Simulation summary

* CaPd2Zn2 [I4/mmm]: HSE12s average volume per atom 19.2 Å3/atom
* ordered Sn0.125Si0.375Ge0.5 [P3m1, trigonal], pressurized to 1 GPa: HSE06 (remark: without LO-TO splitting) highest Γ-point phonon frequency 473 cm⁻¹
* P2W [C2/m, monoclinic], biaxial ε∥ = -1.5%, (100) plane: r2SCAN+SOC electronic density of states near the Fermi level (within about 0.2 eV) 0.265 states/eV per atom
* InGaAsBi [P3m1]: WC average volume per atom 29.8 Å3/atom
* Bi3Nb4Rh4Sb [P-43m, cubic]: PBEsol (remark: doubtful: two programs disagree under PBEsol) net magnetization 0.28 μB per atom
* ordered CdS0.2Te0.8 [R3m, rhombohedral], uniaxial [1-100] strain of +1.6%: CHGNet 0.3.0 (machine-learned potential) average volume per atom 34.1 Å3/atom
* As2Ta [C2/m, monoclinic]: PET-OMAD-S (machine-learned potential) arithmetic mean of the Voigt and Reuss shear moduli 84.21 GPa, Hill Young's modulus EH 209.0 GPa, Hill-averaged Poisson ratio 0.241, vL (polycrystal) 4.886 km/s, transverse wave speed cT in a polycrystalline solid 2.854 km/s, Debye temperature from elastic wave velocities 361.5 K
* CSc3Zn [P63/m, hexagonal]: LDA (remark: doubtful: it includes the strain energy of another functional's geometry) ΔHf -0.37 eV per atom
* KRhTe2 [R-3m]: PBEsol (remark: doubtful) mean high-frequency relative permittivity 16.76, average lattice thermal conductivity at room temperature 2.902 W/(m·K), lattice thermal conductivity perpendicular to the c axis at room temperature 3.623 W/(m·K), lattice thermal conductivity parallel to c (300 K) 1.460 W/(m·K), isotopically pure lattice thermal conductivity κ_pure at room temperature, averaged over x, y and z 2.927 W/(m·K), directionally averaged long-wavelength refractive index 4.094
* Sb2Sn2Te5 [P-3m1, trigonal]: mBEEF (remark: doubtful: it includes the strain energy of another functional's geometry) ΔHf -0.16 eV per atom
* Hf3MoC2Si2 [P3m1]: PET-OMat-S (machine-learned potential) average volume per atom 14.8 Å3/atom
* Al2In2NSb3 [P-4m2, tetragonal]: GAM frequency of the lowest Γ-point optical mode (negative values denote imaginary frequencies) 40.55 cm⁻¹
* Al2GaInSSeTe2 [Cm, monoclinic]: optB86b-vdW (remark: doubtful: it includes the strain energy of another functional's geometry) enthalpy of mixing ΔH_mix from the Cm end members In3GaTe2SeS and Al3GaTe2SeS -8.518 meV atom⁻¹
* La2PtSe [R-3m, rhombohedral]: r2SCAN+SOC ΔHf -1.71 eV per atom
* GeO4Sr2 [P21/m, monoclinic]: PBEsol frequency of the lowest Γ-point optical mode (negative values denote imaginary frequencies) -39.79 cm⁻¹, mean high-frequency relative permittivity 3.333, directionally averaged long-wavelength refractive index 1.826
* Cu2VTeS3 [Cm]: r2SCAN+D3(BJ) average volume per atom 21.8 Å3/atom
* Sr2CuO4 [I4/mmm], at 16 GPa: r2SCAN+D3(BJ) electronic density of states near the Fermi level (within about 0.2 eV) 0.161 states/eV per atom
* PdSb2Sn [Cmmm, orthorhombic]: LDA ΔHf -0.14 eV per atom
* GeSe6SiSn2 [R3, rhombohedral]: HSE06 (remark: doubtful: it includes the strain energy of another functional's geometry) enthalpy of mixing ΔH_mix from the R-3 end members SnGeSe3 and SnSiSe3 15.79 meV atom⁻¹
* Cu3Ir4Pb2 [P-3m1]: r2SCAN+SOC average volume per atom 15.8 Å3/atom
* Al8NP7 [P-4m2, tetragonal], pressurized to 3 GPa: HSE06 calculated band gap 1.57 eV
* Lu5YO9 [P3m1]: PET-OMAD-S+D3(BJ) (machine-learned potential) (remark: doubtful: it relaxed to a cell whose proportions differ from the given one's by over 8%) frequency of the lowest Γ-point optical mode (negative values denote imaginary frequencies) 67.85 cm⁻¹
* Rb2AsOF5 [I4mm]: vdW-DF2 ΔHf -2.46 eV per atom
* ordered In1.5Ga0.5S3 [R3, rhombohedral]: r2SCAN calculated band gap 0.93 eV
* AlInN4Sc2 [P4mm, tetragonal]: r2SCAN average volume per atom 11.1 Å3/atom
* MgNa2S4Si [I-42m, tetragonal]: PBEsol average volume per atom 19.7 Å3/atom
* AgCd2InSe4 [Cm]: r2SCAN ΔHf -0.63 eV per atom
* BiS4Sb3SeTe [Cm, monoclinic]: GW (G0W0@r2SCAN) calculated band gap 0.94 eV
* Cu3S4V [P-43m, cubic]: PBEsol frequency of the lowest Γ-point optical mode (negative values denote imaginary frequencies) 65.91 cm⁻¹
* RuSi [Cmcm, orthorhombic], cell parameters taken from PtSi: LAK electronic density of states near the Fermi level (within about 0.2 eV) 0.763 states/eV per atom, mean carrier speed at the Fermi energy 4.387 10⁵ m/s
* Ni5V [P4/mmm, tetragonal]: PBEsol bulk elastic modulus 228 GPa
* MnNaSb [P4/nmm, tetragonal], uniaxial [100] strain of -1.5%: PBEsol net magnetization 0.00 μB per atom